Calculated properties

r²SCAN run on AlInScN3 (space group P3m1, no. 156), +2% biaxial strain in the (0001) plane, other dimensions held finished: mean distance to the nearest neighbour = 2.208 Å, shortest distance from In to its first shell of neighbours = 2.302 Å, longest distance from In to its first shell of neighbours = 2.341 Å
r²SCAN run on V2B3 (space group Cmcm, no. 63), +2% biaxial strain in the (001) plane, other dimensions held finished: mean distance to the nearest neighbour = 1.962 Å, shortest distance from B to its first shell of neighbours = 1.730 Å, longest distance from B to its first shell of neighbours = 1.767 Å
r²SCAN run on ordered Rb0.5K0.5MgAs (space group P4mm, no. 99), on the lattice of RbKMg2P2 finished: mean distance to the nearest neighbour = 2.926 Å, mean distance from the As site to its 4 nearest neighbours = 2.676 Å
r²SCAN run on ordered Sr0.5Ca0.5AuP (space group P-3m1, no. 164), on the lattice of SrCaAg2P2 finished: mean distance to the nearest neighbour = 2.749 Å, mean distance from the Au site to its 3 nearest neighbours = 2.520 Å
HSE06 run on ordered Cd0.6Hg0.4S (space group R3m, no. 160), -3% uniaxial strain along [0001], other dimensions held finished: mean distance to the nearest neighbour = 2.527 Å, shortest distance from Hg to its first shell of neighbours = 2.534 Å, longest distance from Hg to its first shell of neighbours = 2.542 Å
r²SCAN run on Hf3NbC4 (space group P4/mmm), on the lattice of Hf3ZrC4 finished: mean distance to the nearest neighbour = 2.302 Å, mean distance from the Nb site to its 6 nearest neighbours = 2.312 Å
r²SCAN run on Hf4N3 (space group I4/mmm, no. 139), on the lattice of Nb4N3 finished: mean distance to the nearest neighbour = 2.139 Å, mean distance from the Hf site to its first shell of neighbours = 2.180 Å
r²SCAN run on CdInPS (space group R3m), +2.4% uniaxial strain along [0001], other dimensions held finished: mean distance to the nearest neighbour = 2.559 Å, shortest distance from P to its first shell of neighbours = 2.546 Å, longest distance from P to its first shell of neighbours = 2.574 Å
r²SCAN run on chalcopyrite MgSiP2, +3% uniaxial strain along [100], other dimensions held finished: mean distance to the nearest neighbour = 2.343 Å, shortest distance from Si to its first shell of neighbours = 2.264 Å, longest distance from Si to its first shell of neighbours = 2.273 Å
PBEsol run on LiSeSbS (space group Pm, no. 6), +4.5% shear strain between [001] and [010] finished: mean distance to the nearest neighbour = 2.539 Å, shortest distance from Sb to its first shell of neighbours = 2.387 Å, longest distance from Sb to its first shell of neighbours = 2.387 Å
PBEsol run on ordered Cs0.5K0.5AuF4 (space group Imm2, no. 44), on the lattice of CsRbAu2F8 finished: mean distance to the nearest neighbour = 2.087 Å, mean distance from the K site to its 12 nearest neighbours = 3.137 Å
r²SCAN run on Cu3Au-type Ir3Hf, +0.75% shear strain between [001] and [110] finished: mean distance to the nearest neighbour = 2.780 Å, shortest distance from Hf to its first shell of neighbours = 2.780 Å, longest distance from Hf to its first shell of neighbours = 2.795 Å